Within r2SCAN+rVV10, PbTi$_{2}$O$_{6}$(10$\bar{1}$) surface (C2/m, No. 12) is found to have a specific surface energy of 1.0 J/m².
Within r²SCAN, Nb$_{10}$Ge$_{6}$C(0001) surface (P$\bar{3}$1m, No. 162) is found to have a specific surface energy of 1.8 J/m².
The (001) surface of LiNi4Cu7 (P-1) (no spin) was studied in RPBE, where its specific surface energy equals 1.3 J/m².
Ca$_{2}$Al$_{7}$(10$\bar{1}$7) surface (R$\bar{3}$m, No. 166) was studied in LDA, where its specific surface energy equals 1.0 J/m².
The (103) surface of Pt6Si5 (P21/m) was studied in RPBE, where its specific surface energy equals 1.2 J/m².
V$_{5}$Si$_{3}$B(11$\bar{2}$0) surface (P6$_{3}$/mcm, No. 193) was studied in r²SCAN, where its specific surface energy equals 2.6 J/m².
Within r²SCAN, Ba$_{3}$GeO$_{5}$(100) surface (I4/mcm, No. 140) is found to have a specific surface energy of 0.8 J/m².
chromium(III) fluoride(11$\bar{2}$0) surface (R$\bar{3}$c, No. 167) was studied in r2SCAN+U, where its specific surface energy equals 1.2 J/m².
SnIrSe(010) surface (P2$_{1}$, No. 4) was studied in r²SCAN (remark: may be polar), where its specific surface energy equals 1.2 J/m².
Within r2SCAN+D4, the (10-1) surface of GeNbTe6 (C2/m) is found to have a specific surface energy of 0.3 J/m².
Within r²SCAN, Ti$_{3}$NbC$_{4}$(01$\bar{1}$8) surface (R$\bar{3}$m, No. 166) is found to have a specific surface energy of 1.6 J/m².
ScAgGe(13$\bar{4}$0) surface (P6$_{3}$/mmc, No. 194) was studied in r²SCAN, where its specific surface energy equals 0.9 J/m².
Ag$_{8}$Hg$_{3}$Ge$_{4}$WO$_{16}$(1$\bar{1}$0) surface (P1, No. 1) was studied in r²SCAN, where its specific surface energy equals 0.1 J/m².
V$_{5}$Se$_{4}$(20$\bar{1}$) surface (C2/m, No. 12) was studied in r²SCAN, where its specific surface energy equals 0.4 J/m².
Sc$_{2}$TiPt$_{3}$(110) surface (P4/mmm, No. 123) was studied in r²SCAN, where its specific surface energy equals 1.3 J/m².
The (211) surface of CaLa2S4 (I-42d) was studied in r²SCAN, where its specific surface energy equals 0.7 J/m².
The (111) surface of Sr5Al6O14 (Cmc21) was studied in r²SCAN, where its specific surface energy equals 1.1 J/m².
The (201) surface of WMo (Cmmm) was studied in PBEsol, where its specific surface energy equals 3.8 J/m².
Within r²SCAN, the (0001) surface of Rb3NaRu2O8 (P-3m1) is found to have a specific surface energy of 0.3 J/m².
ScCoSn(201) surface (Pnma, No. 62) was studied in r²SCAN, where its specific surface energy equals 1.4 J/m².
Within r2SCAN+rVV10, the (001) surface of Ce2CoSb4 (P-4m2) is found to have a specific surface energy of 1.1 J/m².
Sb$_{4}$As$_{3}$(0001) surface (R$\bar{3}$m, No. 166) was studied in r2SCAN+rVV10, where its specific surface energy equals 0.2 J/m².
The (0001) surface of Hf3V2Ge3 (P63/mcm) was studied in r²SCAN, where its specific surface energy equals 1.9 J/m².
Hf$_{3}$Ni$_{2}$Si$_{3}$(130) surface (Cmcm, No. 63) (spin-restricted) was studied in r²SCAN, where its specific surface energy equals 2.1 J/m².
Within r²SCAN, titanium diarsenide(110) surface (Pnnm, No. 58) is found to have a specific surface energy of 0.8 J/m².
TaGe(111) surface (P2$_{1}$3, No. 198) was studied in r²SCAN, where its specific surface energy equals 2.1 J/m².
Within r2SCAN+rVV10, ZnAl$_{4}$As$_{4}$Se(11$\bar{2}$0) surface (R3m, No. 160) is found to have a specific surface energy of 0.9 J/m².
RuBe$_{7}$Ge$_{8}$As$_{16}$(011) surface (P1, No. 1) was studied in r²SCAN, where its specific surface energy equals 0.8 J/m².
The (103) surface of ottemannite Sn2S3 (Pnma) was studied in r2SCAN+rVV10, where its specific surface energy equals 0.3 J/m².
The (001) surface of BaSi7P10 (P1) was studied in r²SCAN (remark: may be polar), where its specific surface energy equals 0.8 J/m².
HoPdSn(101) surface (Pnma, No. 62) was studied in r²SCAN, where its specific surface energy equals 1.1 J/m².
Within r²SCAN, Zr$_{4}$GeN$_{2}$(130) surface (Cmcm, No. 63) is found to have a specific surface energy of 1.5 J/m².